Compound & System & Theory & Remark & Enthalpy minus the summed enthalpies of the isolated reactants, all at 298 K [kJ mol⁻¹] \\
\hline
the reactant complex of the gas-phase protolysis TiI4 + CH3CH2OH → Ti(CH3CH2O)I3 + HI & singlet & ωB97M-V//ωB97X-D3(BJ) & not checked against measurements & -49.3 \\
CrO$_2$Cl$_2$···SiCl$_3$ pre-reaction complex for gas-phase abstraction leading to CrO$_2$Cl + SiCl$_4$ & spin doublet & PW6B95-D3(BJ)//ωB97X-D3(BJ) & not checked against measurements & -11.6 \\
an intermediate of the gas-phase ligand exchange WBr5 + TiCl4 → WBr4Cl + TiBrCl3 & doublet, with both the old and the new bonds & ωB97M-V//ωB97X-D3(BJ) & not checked against measurements; strong spin-orbit coupling is left out & -25.6 \\
the product complex of the gas-phase ligand exchange WBr5 + Al(CH3)3 → W(CH3)Br4 + Al(CH3)2Br & doublet & r2SCAN-D4//ωB97X-D3(BJ) & not checked against measurements; strong spin-orbit coupling is left out & -131.6 \\
reactant complex (RC) of the silylation MoI$_4$(g) + Si$_2$H$_6$(g) → Mo(SiH$_3$)I$_3$(g) + SiH$_3$I(g) & spin triplet & PBE0-D3(BJ)//ωB97X-D3(BJ) & not checked against measurements & -13.3 \\
intermediate formed when MoBr$_4$ undergoes gas-phase ligand exchange with Al(CH$_3$)$_3$ to yield Mo(CH$_3$)Br$_3$ and Al(CH$_3$)$_2$Br & triplet state, old and new bonds both present & r2SCAN-D4//ωB97X-D3(BJ) (ωB97X-V for some structures) & not checked against measurements & -70.2 \\
intermediate of the gas-phase oxidative addition RhCp + PH3 → RhH(PH2)Cp & triplet state, old and new bonds both present & PBE0-D3(BJ)//ωB97X-D3(BJ) & not checked against measurements & -126.8 \\
an intermediate of the gas-phase ligand exchange Ni(CH2CHCH2)Cp + Ga(CH3)3 → Ni(CH3)Cp + Ga(CH2CHCH2)(CH3)2 & singlet, with both the old and the new bonds & r2SCAN-D4//ωB97X-D3(BJ) & not checked against measurements & 35.4 \\
product complex of the gas-phase ligand exchange In(CH3)3 + Al(N(CH3)2)3 → In(N(CH3)2)(CH3)2 + Al(N(CH3)2)2(CH3) & singlet spin state & PBE0-D3(BJ)//ωB97X-D3(BJ) & not checked against measurements & -176.7 \\
reactant complex of the gas-phase ligand exchange Pt(CH3)2(cod) + AlH(CH3)2 → PtH(CH3)(cod) + Al(CH3)3 & singlet; cod: 1,5-cyclooctadiene & PBE0-D3(BJ)//ωB97X-D3(BJ) & not checked against measurements & -54.5 \\
reactant complex (RC) for the ligand-exchange reaction PtH$_3$F$_3$ + BH$_3$ → PtH$_4$F$_2$ + BH$_2$F in the gas phase & spin triplet & PBE0-D3(BJ)//ωB97X-D3(BJ) & not checked against measurements; a species has a lower, rearranged form; strong spin-orbit coupling is left out & -247.8 \\
entrance-channel complex of the gas-phase HfI$_4$ + CH$_3$SH → Hf(CH$_3$S)I$_3$ + HI protolysis & singlet spin state & ωB97M-V//ωB97X-D3(BJ) & not checked against measurements & -57.2 \\
complex of Ta(CH$_3$)$_5$ with Al(CH$_3$)$_2$Cl formed when Ta(CH$_3$)$_4$Cl and Al(CH$_3$)$_3$ exchange ligands in the gas phase & singlet spin state & PBE0-D3(BJ)//ωB97X-D3(BJ) & not checked against measurements & -44.9 \\
reactant complex of the gas-phase ligand exchange Sn(N(CH3)2)4 + BH3 → SnH(N(CH3)2)3 + BH2N(CH3)2 & singlet spin state & r2SCAN-D4//ωB97X-D3(BJ) & not checked against measurements & -170.4 \\
reactant complex of the gas-phase protolysis Rh(MeCp)(chd) + HCOOH → Rh(HCOO)(chd) + MeCpH & singlet; MeCpH: 1-methylcyclopentadiene, chd: 1,3-cyclohexadiene & ωB97M-V//ωB97X-D3(BJ) & not checked against measurements & -28.9 \\
complex of AlHF$_2$ with SiF(CH$_3$)$_3$ formed when AlF$_3$ and SiH(CH$_3$)$_3$ exchange ligands in the gas phase & singlet spin state & r2SCAN-D4//ωB97X-D3(BJ) & not checked against measurements & -79.6 \\
post-reaction complex of the gas-phase protolysis MoCl$_4$F + HF → MoCl$_3$F$_2$ + HCl & spin doublet & ωB97M-V//ωB97X-D3(BJ) & not checked against measurements & -40.8 \\
reactant complex of the gas-phase silylation Cu(acac)2 + SiH2Cl2 → Cu(SiHCl2)(acac) + Hacac & doublet; Hacac: acetylacetone (enol), acac: acetylacetonate & PBE0-D3(BJ)//ωB97X-D3(BJ) & not checked against measurements & -24.3 \\
entrance-channel complex of the gas-phase B(CH$_3$)$_3$ + N$_2$H$_4$ → B(CH$_3$)$_2$(NHNH$_2$) + CH$_4$ protolysis & singlet spin state & r2SCAN-D4//ωB97X-D3(BJ) & not checked against measurements & -76.9 \\
complex of BBr(CH$_3$)$_2$ with Al(CH$_3$)$_2$Br formed when BBr$_2$CH$_3$ and Al(CH$_3$)$_3$ exchange ligands in the gas phase & singlet spin state & PBE0-D3(BJ)//ωB97X-D3(BJ) & not checked against measurements & -170.9 \\
complex of SnClI with AlClI$_2$ formed when SnCl$_2$ and AlI$_3$ exchange ligands in the gas phase & singlet spin state & r2SCAN-D4//ωB97X-D3(BJ) & not checked against measurements & -148.1 \\
complex of TiHF$_3$ with GeH$_3$F formed when TiF$_4$ and GeH$_4$ exchange ligands in the gas phase & singlet spin state & ωB97M-V//ωB97X-D3(BJ) & not checked against measurements & 95.2 \\
the reactant complex of the gas-phase protolysis VOCl3 + (CH3)2NNH2 → VO(CH3N(CH3)NH)Cl2 + HCl & singlet & PBE0-D3(BJ)//ωB97X-D3(BJ) & not checked against measurements & -64.3 \\
the product complex of the gas-phase ligand exchange Co(tmeda)Cl2 + Zn(C2H5)2 → Co(tmeda)(C2H5)Cl + Zn(C2H5)Cl & quartet; tmeda: tetramethylethylenediamine & r2SCAN-D4//ωB97X-D3(BJ) & not checked against measurements & -52.0 \\